Calculated properties

According to r²SCAN+U, Cs₅Co₂F₁₂ in Cmmm, #65 has a ρ of 4.45 g/cm3 and an energy above the convex hull of competing phases of -1 meV atom⁻¹.
At the PBE level, Sc₃IrC in Pm3̄m, #221 shows a ρ of 6.55 g/cm3, an energy above the convex hull of competing phases of 160 meV atom⁻¹, an E_coh per atom of 6.04 eV per atom and a DOS at the Fermi level of 0.44 per eV per atom.
At the r²SCAN+rVV10 level, SnTaF₇ in P2₁, #4 shows a ρ of 5.49 g/cm3, an energy above the convex hull of competing phases of -42 meV atom⁻¹ and an E_coh per atom of 5.18 eV per atom.
At the r2SCAN level, AgFeO₃ in R3̄c, #167 shows a ρ of 6.82 g/cm3, an E_coh per atom of 3.94 eV per atom and a DOS at the Fermi level of 0.71 per eV per atom.
At the r²SCAN+U level, iron phosphate in Cc, #9 shows a ρ of 2.51 g/cm3 and an energy above the convex hull of competing phases of 31 meV atom⁻¹. Measurements on FePO4 (phase not stated) find a density of 3.04 g/cm³.
According to r2SCAN, Mn₂Fe₃Ni₉P₇ in P6̄, #174 has a ρ of 7.15 g/cm3, an energy above the convex hull of competing phases of 28 meV atom⁻¹, an E_coh per atom of 4.59 eV per atom and a DOS at the Fermi level of 0.36 per eV per atom.
According to PBE, Mg2Cu3Si in P63/mmc has a ρ of 5.14 g/cm3, an energy above the convex hull of competing phases of -74 meV atom⁻¹, an E_coh per atom of 3.26 eV per atom and a DOS at the Fermi level of 0.22 per eV per atom.
According to r2SCAN, LaPaO4 in P4/mmm has a ρ of 8.57 g/cm3, an energy above the convex hull of competing phases of 41 meV atom⁻¹ and an E_coh per atom of 7.56 eV per atom.